First-principles data

Task: estimate the PBEsol result for Zr2NbNi2 in Immm.
Answer: ρ_calc 7.767 g/cm³, average nearest-neighbour interatomic distance 2.542 Å, a 3.935 Å, b 5.132 Å, c-axis lattice parameter 8.316 Å and average distance from the Ni site to its 3 nearest neighbors 2.385 Å

Q: What does HSE06 give for Ba4SnSiO8 in Pm?
A: The ρ_calc is 5.206 g/cm³, the average nearest-neighbour interatomic distance is 2.030 Å, the a is 6.011 Å, the b is 6.178 Å, the c-axis lattice parameter is 7.524 Å and the β (conventional cell) is 109.8 deg.

Q: What does r2SCAN+D3(BJ) give for HfMoS4 in Pm?
A: The ρ_calc is 5.685 g/cm³, the average nearest-neighbour interatomic distance is 2.446 Å, the a is 5.872 Å, the b is 3.317 Å, the c-axis lattice parameter is 6.337 Å and the β (conventional cell) is 107.7 deg.

Task: estimate the r2SCAN result for In4Ga2AlAsSb6 in Cm.
Answer: ρ_calc 5.406 g/cm³, average nearest-neighbour interatomic distance 2.672 Å, a 31.87 Å, b 4.459 Å, c-axis lattice parameter 6.310 Å and β (conventional cell) 101.3 deg